Calculated properties

Q: What does DFT-PBEsol give for the (001) face of MnP-type tungsten phosphide (Pnma, no. 62) (9.3 Å thick)?
A: The surface energy is 2.46 J/m2.

Q: What does DFT-PBEsol give for the (010) face of Li$_2$AgCl$_3$ (Immm, no. 71) (5.2 Å thick)?
A: The surface energy is 0.16 J/m2.

Q: What does PET-OMat-S (machine-learned potential) give for the (111) face of L12 trinickel silicide (8.0 Å thick)?
A: The surface energy is 1.87 J/m2.

Q: What does optB88-vdW give for the (0001) face of MoSn$_2$ (P6$_2$22, no. 180) (9.9 Å thick) (remark: doubtful: it includes the strain energy of another functional's geometry)?
A: The surface energy is 1.16 J/m2.